DFT results

[LAK with a full core hole on r2SCAN geometries] amorphous phase of In-Ga-Zn-O with 3:1:2 cation stoichiometry, O atom (neighbours Ga at 1.82 Å (which has 4 O), Zn at 1.91 Å (4 O), In at 2.13 Å (6 O)), defect-free quenched configuration #7, spectral broadening 1 eV, measured ZnO peak used as the energy calibration standard (remark: such values missed their lab check; a learned potential made the glass): photon energy at which the O K-edge absorption cross section first reaches 0.25 Mb = 532.13 eV, O K-edge XAS centroid (528–548 eV) = 538.39 eV, O K-edge NEXAFS peak position (1st of 2) = 534.4 eV, absorption peak position E_peak at the O K edge (peak 2 of 2) = 536.7 eV